Calculated properties

With r²SCAN ΔSCF on r²SCAN+rVV10 geometries, we obtain for a surface Rh atom (bonded to 9 Rh, and to F of the adsorbate; level with the adsorbate-free surface's top heavy atom; one of 7 alike) beside the adsorbed product of the step MoF6 → MoF5* + F* on bare Rh(111) slab (adsorbed at a surface density of 1.01 × 10¹⁴ per cm²) (remark: its lab check passed, but had no case like this; the product may have lower forms) a Rh 3d5/2 binding energy (referenced to the Fermi level, calibrated to one measured line) of 306.87 eV, a XPS chemical shift of Rh 3d5/2 from the substrate component of -0.35 eV, an initial-state contribution to the substrate-referenced rhodium 3d5/2 binding-energy shift of -0.36 eV and a final-state term of ΔE$_{B}$(Rh 3d5/2) relative to the substrate peak of 0.01 eV.